Simulation summary

double perovskite La₂MnTiO₆, temperature: 300, grain: 20, mass of: La, mass: 40.0 by Boltzmann equation in r²SCAN+U, with La's mass set to 40 (remark: without scattering by spins) => average lattice thermal conductivity at 300 K (BTE, r2SCAN+U) with the atomic mass of one element changed 4.61 W/(m·K), κL along the highest-κL direction with one element's mass modified (BTE, r²SCAN+U, 300 K) 5.25 W/(m·K), minimum over directions of the lattice thermal conductivity κl at 300 K from r2SCAN+U Boltzmann transport with mass substitution on one element 3.79 W/(m·K), lattice thermal conductivity anisotropy ratio κ_max/κ_min at 300 K (BTE, r2SCAN+U, one element's mass changed) 1.39, average isotopically pure lattice thermal conductivity at 300 K (BTE, r2SCAN+U, atomic mass of one element modified) 4.61 W/(m·K), lattice thermal conductivity along the a axis at 300 K from the Boltzmann transport equation using r²SCAN+U, with the mass of one element altered 4.86 W/(m·K)
trigonal ErCrTeO₆ (space group P-31c), temperature: 300, mass of: Er, mass: 141.0 by Boltzmann equation in r²SCAN+U, with Er's mass set to 141 (remark: without scattering by spins) => average lattice thermal conductivity at 300 K (BTE, r2SCAN+U) with the atomic mass of one element changed 12.97 W/(m·K), κL along the highest-κL direction with one element's mass modified (BTE, r²SCAN+U, 300 K) 13.70 W/(m·K), minimum over directions of the lattice thermal conductivity κl at 300 K from r2SCAN+U Boltzmann transport with mass substitution on one element 11.51 W/(m·K), lattice thermal conductivity anisotropy ratio κ_max/κ_min at 300 K (BTE, r2SCAN+U, one element's mass changed) 1.19, average isotopically pure lattice thermal conductivity at 300 K (BTE, r2SCAN+U, atomic mass of one element modified) 13.14 W/(m·K), lattice thermal conductivity along the a axis at 300 K from the Boltzmann transport equation using r²SCAN+U, with the mass of one element altered 13.70 W/(m·K)
rhombohedral CaVO₂ (space group R-3m), temperature: 300, mass of: Ca, mass: 50.9 by Boltzmann equation in r²SCAN+U, with Ca's mass set to 50.9 (remark: without scattering by spins) => average lattice thermal conductivity at 300 K (BTE, r2SCAN+U) with the atomic mass of one element changed 28.15 W/(m·K), κL along the highest-κL direction with one element's mass modified (BTE, r²SCAN+U, 300 K) 28.91 W/(m·K), minimum over directions of the lattice thermal conductivity κl at 300 K from r2SCAN+U Boltzmann transport with mass substitution on one element 26.64 W/(m·K), lattice thermal conductivity anisotropy ratio κ_max/κ_min at 300 K (BTE, r2SCAN+U, one element's mass changed) 1.09, average isotopically pure lattice thermal conductivity at 300 K (BTE, r2SCAN+U, atomic mass of one element modified) 28.84 W/(m·K), lattice thermal conductivity along the a axis at 300 K from the Boltzmann transport equation using r²SCAN+U, with the mass of one element altered 28.91 W/(m·K)
monoclinic Li₄Mn₃O₈ (space group C2/m), temperature: 300, mass of: Li, mass: 1.5 by Boltzmann equation in r²SCAN+U, with Li's mass set to 1.5 (remark: without scattering by spins) => average lattice thermal conductivity at 300 K (BTE, r2SCAN+U) with the atomic mass of one element changed 11.17 W/(m·K), κL along the highest-κL direction with one element's mass modified (BTE, r²SCAN+U, 300 K) 14.96 W/(m·K), minimum over directions of the lattice thermal conductivity κl at 300 K from r2SCAN+U Boltzmann transport with mass substitution on one element 4.33 W/(m·K), lattice thermal conductivity anisotropy ratio κ_max/κ_min at 300 K (BTE, r2SCAN+U, one element's mass changed) 3.46, average isotopically pure lattice thermal conductivity at 300 K (BTE, r2SCAN+U, atomic mass of one element modified) 11.19 W/(m·K), lattice thermal conductivity along the a axis at 300 K from the Boltzmann transport equation using r²SCAN+U, with the mass of one element altered 14.94 W/(m·K)
tetragonal SrCu₂O₂ (space group I4₁/amd), temperature: 300, mass of: Cu, mass: 16.0 by Boltzmann equation in r²SCAN+U, with Cu's mass set to 16 => average lattice thermal conductivity at 300 K (BTE, r2SCAN+U) with the atomic mass of one element changed 3.99 W/(m·K), κL along the highest-κL direction with one element's mass modified (BTE, r²SCAN+U, 300 K) 4.13 W/(m·K), minimum over directions of the lattice thermal conductivity κl at 300 K from r2SCAN+U Boltzmann transport with mass substitution on one element 3.71 W/(m·K), lattice thermal conductivity anisotropy ratio κ_max/κ_min at 300 K (BTE, r2SCAN+U, one element's mass changed) 1.12, average isotopically pure lattice thermal conductivity at 300 K (BTE, r2SCAN+U, atomic mass of one element modified) 4.01 W/(m·K), mean relative phonon linewidth at 300 K (BTE, r2SCAN+U, one element's mass changed) 3.55 %
rhombohedral KNiAsO₄ (space group R-3), temperature: 300, mass of: K, mass: 137.3 by Boltzmann equation in r²SCAN+U, with K's mass set to 137.3 (remark: without scattering by spins) => average lattice thermal conductivity at 300 K (BTE, r2SCAN+U) with the atomic mass of one element changed 2.87 W/(m·K), κL along the highest-κL direction with one element's mass modified (BTE, r²SCAN+U, 300 K) 3.22 W/(m·K), minimum over directions of the lattice thermal conductivity κl at 300 K from r2SCAN+U Boltzmann transport with mass substitution on one element 2.18 W/(m·K), lattice thermal conductivity anisotropy ratio κ_max/κ_min at 300 K (BTE, r2SCAN+U, one element's mass changed) 1.47, average isotopically pure lattice thermal conductivity at 300 K (BTE, r2SCAN+U, atomic mass of one element modified) 2.89 W/(m·K), lattice thermal conductivity along the a axis at 300 K from the Boltzmann transport equation using r²SCAN+U, with the mass of one element altered 3.22 W/(m·K)
tetragonal CaCu₂O₄ (space group I4₁/a), temperature: 300, mass of: Ca, mass: 200.6 by Boltzmann equation in r²SCAN+U, with Ca's mass set to 200.6 => average lattice thermal conductivity at 300 K (BTE, r2SCAN+U) with the atomic mass of one element changed 10.70 W/(m·K), κL along the highest-κL direction with one element's mass modified (BTE, r²SCAN+U, 300 K) 11.97 W/(m·K), minimum over directions of the lattice thermal conductivity κl at 300 K from r2SCAN+U Boltzmann transport with mass substitution on one element 10.06 W/(m·K), lattice thermal conductivity anisotropy ratio κ_max/κ_min at 300 K (BTE, r2SCAN+U, one element's mass changed) 1.19, average isotopically pure lattice thermal conductivity at 300 K (BTE, r2SCAN+U, atomic mass of one element modified) 10.90 W/(m·K), mean relative phonon linewidth at 300 K (BTE, r2SCAN+U, one element's mass changed) 1.15 %
orthorhombic SrV₂O₅ (space group Pmmn), temperature: 300, mass of: Sr, mass: 40.0 by Boltzmann equation in r²SCAN+U, with Sr's mass set to 40 (remark: without scattering by spins) => average lattice thermal conductivity at 300 K (BTE, r2SCAN+U) with the atomic mass of one element changed 8.26 W/(m·K), κL along the highest-κL direction with one element's mass modified (BTE, r²SCAN+U, 300 K) 11.84 W/(m·K), minimum over directions of the lattice thermal conductivity κl at 300 K from r2SCAN+U Boltzmann transport with mass substitution on one element 4.66 W/(m·K), lattice thermal conductivity anisotropy ratio κ_max/κ_min at 300 K (BTE, r2SCAN+U, one element's mass changed) 2.54, average isotopically pure lattice thermal conductivity at 300 K (BTE, r2SCAN+U, atomic mass of one element modified) 8.29 W/(m·K), lattice thermal conductivity along the a axis at 300 K from the Boltzmann transport equation using r²SCAN+U, with the mass of one element altered 11.84 W/(m·K)
rhombohedral LiCr(CO₃)₂ (space group R-3), temperature: 300, grain: 20, mass of: Li, mass: 9.4 by Boltzmann equation in r²SCAN+U, with Li's mass set to 9.4 (remark: without scattering by spins) => average lattice thermal conductivity at 300 K (BTE, r2SCAN+U) with the atomic mass of one element changed 9.12 W/(m·K), κL along the highest-κL direction with one element's mass modified (BTE, r²SCAN+U, 300 K) 11.70 W/(m·K), minimum over directions of the lattice thermal conductivity κl at 300 K from r2SCAN+U Boltzmann transport with mass substitution on one element 3.95 W/(m·K), lattice thermal conductivity anisotropy ratio κ_max/κ_min at 300 K (BTE, r2SCAN+U, one element's mass changed) 2.96, average isotopically pure lattice thermal conductivity at 300 K (BTE, r2SCAN+U, atomic mass of one element modified) 9.19 W/(m·K), lattice thermal conductivity along the a axis at 300 K from the Boltzmann transport equation using r²SCAN+U, with the mass of one element altered 11.70 W/(m·K)
magnesiochromite (magnesium chromite), temperature: 300, mass of: O, mass: 52.0 by Boltzmann equation in r²SCAN+U, with O's mass set to 52 (remark: without scattering by spins) => average lattice thermal conductivity at 300 K (BTE, r2SCAN+U) with the atomic mass of one element changed 39.72 W/(m·K), κL along the highest-κL direction with one element's mass modified (BTE, r²SCAN+U, 300 K) 39.72 W/(m·K), minimum over directions of the lattice thermal conductivity κl at 300 K from r2SCAN+U Boltzmann transport with mass substitution on one element 39.72 W/(m·K), lattice thermal conductivity anisotropy ratio κ_max/κ_min at 300 K (BTE, r2SCAN+U, one element's mass changed) 1.00, average isotopically pure lattice thermal conductivity at 300 K (BTE, r2SCAN+U, atomic mass of one element modified) 40.32 W/(m·K), lattice thermal conductivity along the a axis at 300 K from the Boltzmann transport equation using r²SCAN+U, with the mass of one element altered 39.72 W/(m·K)
rhombohedral lanthanum chromium borate (space group R32), temperature: 300, mass of: B, mass: 1.0 by Boltzmann equation in r²SCAN+U, with B's mass set to 1 (remark: without scattering by spins) => average lattice thermal conductivity at 300 K (BTE, r2SCAN+U) with the atomic mass of one element changed 8.24 W/(m·K), κL along the highest-κL direction with one element's mass modified (BTE, r²SCAN+U, 300 K) 8.51 W/(m·K), minimum over directions of the lattice thermal conductivity κl at 300 K from r2SCAN+U Boltzmann transport with mass substitution on one element 8.11 W/(m·K), lattice thermal conductivity anisotropy ratio κ_max/κ_min at 300 K (BTE, r2SCAN+U, one element's mass changed) 1.05, average isotopically pure lattice thermal conductivity at 300 K (BTE, r2SCAN+U, atomic mass of one element modified) 8.26 W/(m·K), lattice thermal conductivity along the a axis at 300 K from the Boltzmann transport equation using r²SCAN+U, with the mass of one element altered 8.11 W/(m·K)
trigonal ZrVCl₆ (space group P-31c), temperature: 300, mass of: Zr, mass: 178.5 by Boltzmann equation in r²SCAN+U+rVV10, with Zr's mass set to 178.5 (remark: without scattering by spins) => average lattice thermal conductivity at 300 K (BTE, r2SCAN+U) with the atomic mass of one element changed 1.86 W/(m·K), κL along the highest-κL direction with one element's mass modified (BTE, r²SCAN+U, 300 K) 2.46 W/(m·K), minimum over directions of the lattice thermal conductivity κl at 300 K from r2SCAN+U Boltzmann transport with mass substitution on one element 0.66 W/(m·K), lattice thermal conductivity anisotropy ratio κ_max/κ_min at 300 K (BTE, r2SCAN+U, one element's mass changed) 3.75, average isotopically pure lattice thermal conductivity at 300 K (BTE, r2SCAN+U, atomic mass of one element modified) 1.89 W/(m·K), lattice thermal conductivity along the a axis at 300 K from the Boltzmann transport equation using r²SCAN+U, with the mass of one element altered 2.46 W/(m·K)
double perovskite Ba₂NiMoO₆ (space group Fm-3m), temperature: 300, grain: 50, mass of: Ba, mass: 87.6 by Boltzmann equation in r²SCAN+U, with Ba's mass set to 87.6 (remark: without scattering by spins) => average lattice thermal conductivity at 300 K (BTE, r2SCAN+U) with the atomic mass of one element changed 7.63 W/(m·K), κL along the highest-κL direction with one element's mass modified (BTE, r²SCAN+U, 300 K) 7.63 W/(m·K), minimum over directions of the lattice thermal conductivity κl at 300 K from r2SCAN+U Boltzmann transport with mass substitution on one element 7.63 W/(m·K), lattice thermal conductivity anisotropy ratio κ_max/κ_min at 300 K (BTE, r2SCAN+U, one element's mass changed) 1.00, average isotopically pure lattice thermal conductivity at 300 K (BTE, r2SCAN+U, atomic mass of one element modified) 7.78 W/(m·K), lattice thermal conductivity along the a axis at 300 K from the Boltzmann transport equation using r²SCAN+U, with the mass of one element altered 7.63 W/(m·K)
cubic BaSrNiWO₆ (space group F-43m), temperature: 300, mass of: O, mass: 4.0 by Boltzmann equation in r²SCAN+U, with O's mass set to 4 (remark: without scattering by spins) => average lattice thermal conductivity at 300 K (BTE, r2SCAN+U) with the atomic mass of one element changed 3.97 W/(m·K), κL along the highest-κL direction with one element's mass modified (BTE, r²SCAN+U, 300 K) 3.97 W/(m·K), minimum over directions of the lattice thermal conductivity κl at 300 K from r2SCAN+U Boltzmann transport with mass substitution on one element 3.97 W/(m·K), lattice thermal conductivity anisotropy ratio κ_max/κ_min at 300 K (BTE, r2SCAN+U, one element's mass changed) 1.00, average isotopically pure lattice thermal conductivity at 300 K (BTE, r2SCAN+U, atomic mass of one element modified) 3.99 W/(m·K), lattice thermal conductivity along the a axis at 300 K from the Boltzmann transport equation using r²SCAN+U, with the mass of one element altered 3.97 W/(m·K)
MgMo2O4 (space group Fd-3m), temperature: 300, grain: 50, mass of: Mg, mass: 139.0 by Boltzmann equation in r²SCAN+U, with Mg's mass set to 139 (remark: without scattering by spins) => average lattice thermal conductivity at 300 K (BTE, r2SCAN+U) with the atomic mass of one element changed 23.37 W/(m·K), κL along the highest-κL direction with one element's mass modified (BTE, r²SCAN+U, 300 K) 23.37 W/(m·K), minimum over directions of the lattice thermal conductivity κl at 300 K from r2SCAN+U Boltzmann transport with mass substitution on one element 23.37 W/(m·K), lattice thermal conductivity anisotropy ratio κ_max/κ_min at 300 K (BTE, r2SCAN+U, one element's mass changed) 1.00, average isotopically pure lattice thermal conductivity at 300 K (BTE, r2SCAN+U, atomic mass of one element modified) 25.40 W/(m·K), lattice thermal conductivity along the a axis at 300 K from the Boltzmann transport equation using r²SCAN+U, with the mass of one element altered 23.37 W/(m·K)
cubic Mg₃NiO₄ (space group Pm-3m), temperature: 300, mass of: Ni, mass: 24.3 by Boltzmann equation in r²SCAN+U, with Ni's mass set to 24.3 (remark: without scattering by spins) => average lattice thermal conductivity at 300 K (BTE, r2SCAN+U) with the atomic mass of one element changed 58.98 W/(m·K), κL along the highest-κL direction with one element's mass modified (BTE, r²SCAN+U, 300 K) 58.98 W/(m·K), minimum over directions of the lattice thermal conductivity κl at 300 K from r2SCAN+U Boltzmann transport with mass substitution on one element 58.98 W/(m·K), lattice thermal conductivity anisotropy ratio κ_max/κ_min at 300 K (BTE, r2SCAN+U, one element's mass changed) 1.00, average isotopically pure lattice thermal conductivity at 300 K (BTE, r2SCAN+U, atomic mass of one element modified) 65.11 W/(m·K), lattice thermal conductivity along the a axis at 300 K from the Boltzmann transport equation using r²SCAN+U, with the mass of one element altered 58.98 W/(m·K)
triclinic ZnV₄(PO₄)₆ (space group P-1), temperature: 300, mass of: Zn, mass: 7.0 by Boltzmann equation in r²SCAN+U, with Zn's mass set to 7 (remark: without scattering by spins) => average lattice thermal conductivity at 300 K (BTE, r2SCAN+U) with the atomic mass of one element changed 1.82 W/(m·K), κL along the highest-κL direction with one element's mass modified (BTE, r²SCAN+U, 300 K) 2.14 W/(m·K), minimum over directions of the lattice thermal conductivity κl at 300 K from r2SCAN+U Boltzmann transport with mass substitution on one element 1.41 W/(m·K), lattice thermal conductivity anisotropy ratio κ_max/κ_min at 300 K (BTE, r2SCAN+U, one element's mass changed) 1.52, average isotopically pure lattice thermal conductivity at 300 K (BTE, r2SCAN+U, atomic mass of one element modified) 1.82 W/(m·K), lattice thermal conductivity along the a axis at 300 K from the Boltzmann transport equation using r²SCAN+U, with the mass of one element altered 1.92 W/(m·K)
monoclinic Sr₂VBr₆ (space group C2/m), temperature: 300, mass of: Br, mass: 35.5 by Boltzmann equation in r²SCAN+U+rVV10, with Br's mass set to 35.5 (remark: without scattering by spins) => average lattice thermal conductivity at 300 K (BTE, r2SCAN+U) with the atomic mass of one element changed 2.35 W/(m·K), κL along the highest-κL direction with one element's mass modified (BTE, r²SCAN+U, 300 K) 3.33 W/(m·K), minimum over directions of the lattice thermal conductivity κl at 300 K from r2SCAN+U Boltzmann transport with mass substitution on one element 1.29 W/(m·K), average isotopically pure lattice thermal conductivity at 300 K (BTE, r2SCAN+U, atomic mass of one element modified) 2.35 W/(m·K), lattice thermal conductivity along the a axis at 300 K from the Boltzmann transport equation using r²SCAN+U, with the mass of one element altered 1.94 W/(m·K), b-axis lattice thermal conductivity κl at T = 300 K from Boltzmann transport theory in r2SCAN+U, with one element assigned a different mass 3.33 W/(m·K)
tetragonal cupric chromite (space group I4₁/amd), temperature: 300, grain: 20, mass of: Cu, mass: 16.0 by Boltzmann equation in r²SCAN+U, with Cu's mass set to 16 (remark: without scattering by spins) => average lattice thermal conductivity at 300 K (BTE, r2SCAN+U) with the atomic mass of one element changed 11.24 W/(m·K), κL along the highest-κL direction with one element's mass modified (BTE, r²SCAN+U, 300 K) 11.86 W/(m·K), minimum over directions of the lattice thermal conductivity κl at 300 K from r2SCAN+U Boltzmann transport with mass substitution on one element 10.02 W/(m·K), lattice thermal conductivity anisotropy ratio κ_max/κ_min at 300 K (BTE, r2SCAN+U, one element's mass changed) 1.18, average isotopically pure lattice thermal conductivity at 300 K (BTE, r2SCAN+U, atomic mass of one element modified) 11.28 W/(m·K), lattice thermal conductivity along the a axis at 300 K from the Boltzmann transport equation using r²SCAN+U, with the mass of one element altered 11.86 W/(m·K)
triclinic BiNiO(AsO₄) (space group P-1), temperature: 300, mass of: Bi, mass: 65.0 by Boltzmann equation in r²SCAN+U, with Bi's mass set to 65 (remark: without scattering by spins) => average lattice thermal conductivity at 300 K (BTE, r2SCAN+U) with the atomic mass of one element changed 5.95 W/(m·K), κL along the highest-κL direction with one element's mass modified (BTE, r²SCAN+U, 300 K) 7.04 W/(m·K), minimum over directions of the lattice thermal conductivity κl at 300 K from r2SCAN+U Boltzmann transport with mass substitution on one element 4.55 W/(m·K), lattice thermal conductivity anisotropy ratio κ_max/κ_min at 300 K (BTE, r2SCAN+U, one element's mass changed) 1.55, average isotopically pure lattice thermal conductivity at 300 K (BTE, r2SCAN+U, atomic mass of one element modified) 5.96 W/(m·K), lattice thermal conductivity along the a axis at 300 K from the Boltzmann transport equation using r²SCAN+U, with the mass of one element altered 6.71 W/(m·K)
tetragonal NiTeO₄ (space group I4₁md), temperature: 300, mass of: Te, mass: 209.0 by Boltzmann equation in r²SCAN+U, with Te's mass set to 209 (remark: without scattering by spins) => average lattice thermal conductivity at 300 K (BTE, r2SCAN+U) with the atomic mass of one element changed 16.56 W/(m·K), κL along the highest-κL direction with one element's mass modified (BTE, r²SCAN+U, 300 K) 17.96 W/(m·K), minimum over directions of the lattice thermal conductivity κl at 300 K from r2SCAN+U Boltzmann transport with mass substitution on one element 15.86 W/(m·K), lattice thermal conductivity anisotropy ratio κ_max/κ_min at 300 K (BTE, r2SCAN+U, one element's mass changed) 1.13, average isotopically pure lattice thermal conductivity at 300 K (BTE, r2SCAN+U, atomic mass of one element modified) 17.15 W/(m·K), lattice thermal conductivity along the a axis at 300 K from the Boltzmann transport equation using r²SCAN+U, with the mass of one element altered 15.86 W/(m·K)
triclinic MgNb₄VO₁₂ (space group P1), temperature: 300, mass of: Nb, mass: 180.9 by Boltzmann equation in r²SCAN+U, with Nb's mass set to 180.9 (remark: without scattering by spins) => average lattice thermal conductivity at 300 K (BTE, r2SCAN+U) with the atomic mass of one element changed 6.09 W/(m·K), κL along the highest-κL direction with one element's mass modified (BTE, r²SCAN+U, 300 K) 7.31 W/(m·K), minimum over directions of the lattice thermal conductivity κl at 300 K from r2SCAN+U Boltzmann transport with mass substitution on one element 4.70 W/(m·K), lattice thermal conductivity anisotropy ratio κ_max/κ_min at 300 K (BTE, r2SCAN+U, one element's mass changed) 1.56, average isotopically pure lattice thermal conductivity at 300 K (BTE, r2SCAN+U, atomic mass of one element modified) 6.09 W/(m·K), lattice thermal conductivity along the a axis at 300 K from the Boltzmann transport equation using r²SCAN+U, with the mass of one element altered 6.41 W/(m·K)
BaNi2(AsO4)2 (space group R-3), temperature: 300, mass of: Ba, mass: 39.1 by Boltzmann equation in r²SCAN+U, with Ba's mass set to 39.1 (remark: without scattering by spins) => average lattice thermal conductivity at 300 K (BTE, r2SCAN+U) with the atomic mass of one element changed 4.57 W/(m·K), κL along the highest-κL direction with one element's mass modified (BTE, r²SCAN+U, 300 K) 5.77 W/(m·K), minimum over directions of the lattice thermal conductivity κl at 300 K from r2SCAN+U Boltzmann transport with mass substitution on one element 2.17 W/(m·K), lattice thermal conductivity anisotropy ratio κ_max/κ_min at 300 K (BTE, r2SCAN+U, one element's mass changed) 2.66, average isotopically pure lattice thermal conductivity at 300 K (BTE, r2SCAN+U, atomic mass of one element modified) 4.59 W/(m·K), lattice thermal conductivity along the a axis at 300 K from the Boltzmann transport equation using r²SCAN+U, with the mass of one element altered 5.77 W/(m·K)
tetragonal ferric antimonate (space group I4₁md), temperature: 300, mass of: Sb, mass: 192.2 by Boltzmann equation in r²SCAN+U, with Sb's mass set to 192.2 (remark: without scattering by spins) => average lattice thermal conductivity at 300 K (BTE, r2SCAN+U) with the atomic mass of one element changed 20.39 W/(m·K), κL along the highest-κL direction with one element's mass modified (BTE, r²SCAN+U, 300 K) 22.23 W/(m·K), minimum over directions of the lattice thermal conductivity κl at 300 K from r2SCAN+U Boltzmann transport with mass substitution on one element 19.48 W/(m·K), lattice thermal conductivity anisotropy ratio κ_max/κ_min at 300 K (BTE, r2SCAN+U, one element's mass changed) 1.14, average isotopically pure lattice thermal conductivity at 300 K (BTE, r2SCAN+U, atomic mass of one element modified) 20.54 W/(m·K), lattice thermal conductivity along the a axis at 300 K from the Boltzmann transport equation using r²SCAN+U, with the mass of one element altered 19.48 W/(m·K)